- hydroxylated monoclinic ZrO2(-111), with 4.5 bridging OH per nm², reaction O-H* + Hf(NEtMe)4 → O-Hf(NEtMe)3* + HNEtMe (first ligand exchange), 1.33 nm² cell: r2SCAN+rVV10 (remark: this method missed its lab check on barriers) overall barrier height, largest energy difference between any state and a later, higher one, counting desorption 0.52 eV
- β-Si3N4(0001) with 6.0 OH and 6.0 NH per nm², 3-hexyne adsorbed, 1.50 nm² cell: r2SCAN+rVV10 (remark: the slab has a lower form) nearest-neighbor distance from the molecule's C to surface H 2.10 angstrom, net QTAIM (Bader) charge of the adsorbed species 0.05 e
- corundum (Al2O3), Zr(Al), charge +1: r2SCAN meta-GGA mean Bader charge on 3 O atoms at 2.0 Å from the defect centre -1.54 e, mean Bader charge on 3 O atoms at 2.1 Å from the defect centre -1.59 e, mean Bader charge on 4 Al atoms at 2.9 Å from the defect centre 2.51 e, mean Bader charge on 3 O atoms at 3.2 Å from the defect centre -1.67 e, mean Bader charge on 2 Al atoms at 3.2 Å from the defect centre 2.51 e
- Si-I, Cd(i), net spin 1 μB at charge +1 and 0 μB at charge 0, in a metastable form at charge 0: r2SCAN meta-GGA (remark: one charge is never the lowest (negative U); such energies were too low in their lab check) vertical transition energy for radiative electron capture, initial charge state +1 0.19 eV, vertical optical transition energy for electron ionization at q = 0 0.20 eV, vertical emission energy for recombination of a valence band hole with the defect in charge state 0 0.57 eV, vertical absorption energy for exciting a valence band electron to the defect at charge +1 0.59 eV
- Si0.5Ge0.5(100)-(2×1) with one H per dimer atom, etch step (*Ge)SiF3 + HF(g) → *GeH + SiF4(g) (HF breaking the last Si-Ge back bond; once the site has reacted with 2 HF), at a site where one Si atom starts bonded to F at 1.58, F at 1.59, F at 1.59, Ge at 2.37 Å, 1.22 nm² cell: r2SCAN+rVV10 (remark: one random arrangement of the alloy) ΔZPE of activation from the adsorbed state -0.12 eV, zero-point contribution to the energy of the transition state above the separated reactants -0.06 eV, zero-point energy contribution to the adsorption energy prior to reaction 0.06 eV, change in zero-point energy from the separated reactants to the separated products 0.01 eV
- isolated neutral In–Sn atom pair, lowest electronic state found, classical scattering by the repulsive part of the potential, by centre-of-mass energy: scalar-relativistic MP2 (remark: not checked against measurements) elastic momentum-transfer cross section Qm at 100 eV 5.42 Å²
- surface reaction NH3* + O* ⟶ NH2* + OH* on the Mo(110) slab: harmonic transition-state theory on RPBE//rev-vdW-DF2 (remark: the barrier may be too low, as DFT didn't follow the whole path) log10 of the site-normalized backward rate constant in s⁻¹ at unit coverages, 300 °C 8.4
- a-InGaZnO4 model prepared by cooling at 270 K/ps, O atom (bonded to 2 In and 1 Ga; 2.80 Å from the defect) at an O vacancy holding one H (charge +1; as H on metal; the missing O was bonded to 2 In and 1 Ga; nearest metals Ga at 1.9 Å, In at 2.1 Å, In at 2.5 Å, Ga at 3.5 Å and In at 3.5 Å): r2SCAN meta-GGA (remark: not checked against measurements; a learned potential made the glass; without the cell's charged background, about 0.2 eV higher per unit of positive charge; with the core hole its sign may differ) ΔEB(O 1s, initial state) with respect to the pristine-film O average -0.16 eV, change in the atom's initial-state O 1s binding energy on introducing the defect 0.15 eV
- (10-10) surface of LaCl3, reaction La(CH3)* + 2 Cl* → La vacancy + LaCl2(CH3)(g) at a top La atom (originally bonded to 8 Cl), 1.96 nm² cell: RPBE//r2SCAN+rVV10 (remark: not checked against measurements) etch product desorption energy 2.01 eV
- surface-mediated loss of the CH3CH(CH2)NC(CH3)NCH(CH3)CH3 ligand, Cu(CH3CH(CH2)NC(CH3)NCH(CH3)CH3)* → Cu* + CH3CH(CH2)NC(CH3)NCH(CH3)CH3*, on Al-terminated θ-CuAl2(001): harmonic transition-state theory on rev-vdW-DF2 (remark: this method missed its lab check on barriers; the saddle has no imaginary mode on a rigid slab; the surface itself rearranges) log10(kf/s⁻¹) at 200 °C 5.8, log10(kf/s⁻¹) at 300 °C 6.9, log10(kf/s⁻¹) at 400 °C 7.7
- wurtzite GaN with B on 8.33% of the cation sites, stress-free, one quasi-random Ga44B4N48 cell, single domain: HSE06 hybrid DFT (remark: the same calculation in r2SCAN+rVV10 missed its lab check) piezoelectric strain constant d33 2.0 pm/V, piezoelectric strain constant d31 -1.1 pm/V, piezoelectric strain constant d15 -2.3 pm/V, effective piezoelectric coefficient d33,f of a clamped film along c 1.47 pm/V
- 1,4-di-tert-butyl-1,4-diazabutadiene adsorbed on α-cristobalite SiO2(101) with 4.9 single silanols per nm², coverage 0.61 per nm², intact: r2SCAN+rVV10 shortest donor-H-to-acceptor distance in O-H···N hydrogen bonds from the surface 1.58 angstrom, maximum adsorption-induced C–N bond length change 0.012 angstrom
- Fe3C-type Pt3Si, axes c < a < b: r2SCAN meta-GGA lattice constant a 5.658 angstrom, b lattice parameter 7.571 angstrom, c-axis lattice parameter 5.543 angstrom
- the reaction Sc(CH3NC(CH3)NCH2)Cp2* → ScCp2* + CH3NC(CH3)NCH2* on Al/Sc-terminated Al3Sc(111): optB88-vdW//rev-vdW-DF2 (remark: the same calculation in rev-vdW-DF2 missed its lab check; the barrier may be far too high, as the path may not begin at the reactant's lowest pose) activation energy from the adsorbed reactant 0.50 eV
- amorphous In-Zn oxide (In:Zn = 1:3), Zn atom (bonded to 4 O; 2.81 Å from the defect) at an O vacancy holding two H (charge +2; as one H on metal and a hydroxyl; the missing O was bonded to 2 In and 2 Zn; nearest metals Zn at 1.8 Å, Zn at 2.3 Å, In at 2.5 Å, In at 2.6 Å and Zn at 2.8 Å): r2SCAN meta-GGA (remark: such values missed their lab check; a learned potential made the glass) ⁶⁷Zn C_Q 19.4 MHz, ηQ 0.31
- the reaction Ni(CH2CHCH2)(Cp)* + H* → Ni(Cp)* + CH3CHCH2* on Ni(111): optB88-vdW//rev-vdW-DF2 (remark: this method puts whole depositions too far uphill) reaction energy for separately adsorbed reactants and products -1.39 eV
- aqueous SiH(SiH3)2-GeH3 + HF reaction (Si–Ge cleavage, SiGe cluster model), 3 further explicit waters, etchant at 1 mol/L, associative path: ωB97M-V/C-PCM//B3LYP-D4 (remark: this method missed its lab check; ωB97M-V's barriers for Ge and SiGe are far above those from measured etch rates) Gibbs free energy barrier at 25 °C (largest rise from the reactants or any preceding minimum) 123.6 kJ/mol, log10 of the pseudo-first-order Eyring rate constant per bond in s⁻¹ at 25 °C and 1 mol/L etchant -8.9
- clean (100) surface of TiN, reaction HfCpCl3 → C5H4Cl3Hf* + H* (by C-H scission, with the H going to the surface's N; HfCpCl3 = trichloro(cyclopentadienyl)hafnium), 1.16 nm² cell: r2SCAN+rVV10 length of the new H-N bond in the product 1.06 angstrom
- ZrO2:Sr,Ta (3.12 and 6.25 cat%, respectively) in the monoclinic P21/c phase, stress-free, one quasi-random Zr29Ta2SrO64 cell: DFT-LDA (remark: not checked against measurements) smallest pseudocubic lattice constant 5.088 angstrom, intermediate pseudo-cubic cell parameter 5.188 angstrom, largest of the three pseudocubic cell lengths 5.235 angstrom
- CH3CHCH2(ads) → CH3CHCH(ads) + H(ads) on the Cu(111) surface: r2SCAN+rVV10//rev-vdW-DF2 (remark: not checked against measurements) reaction energy for separately adsorbed reactants and products 0.39 eV
- CoSi2 (space group No. 225), Co(i), in an open site, not as a dumbbell, lowest such form found: PBEsol + dilute-defect thermodynamics with r2SCAN vibrations (remark: not checked against measurements; the vibrations may not be converged with the k-points) log10 ceq (per lattice site) at 400 °C, stoichiometric composition -6.0, log10 ceq (per lattice site) at 400 °C, Co-rich by 0.2 at.% -2.5, log10 ceq (per lattice site) at 400 °C, Si-rich by 0.2 at.% -8.6
- PSG with a 1:8 P:Si atomic ratio (modeled as Si32P4O74), one HCl molecule: r2SCAN on r2SCAN+rVV10 geometries (remark: not checked against measurements; the glass is a bond-switching model; for the intact gas, which may also react with the glass) insertion energy at the most favorable site (from the gas phase, negative when bound, median across 5 cells) -0.20 eV
- gas-phase reaction SiMeCl3 → SiCl3 + Me: PBE0-D3(BJ) interatomic distance from silicon to the carbon atom of the leaving ligand in the reactant 1.840 angstrom, total Wiberg-Mayer bond order to the leaving ligand 0.88, reciprocal of the compliance constant of the bond that breaks 314 N/m, Bader charge of the leaving ligand in the reactant -0.64 e, electronic dissociation energy to unrelaxed fragments 426 kJ/mol
- trigonal YOF, P(O): DD-RSH-CAM nearest-neighbor P-O distance (charge state +5) 1.55 angstrom, displacement of P from the lattice site in charge state +5 0.79 angstrom, nearest-neighbor P-O distance (charge state +3) 1.63 angstrom, displacement of P from the lattice site in charge state +3 0.71 angstrom, nearest-neighbor P-O distance (charge state +1) 1.77 angstrom, displacement of P from the lattice site in charge state +1 0.51 angstrom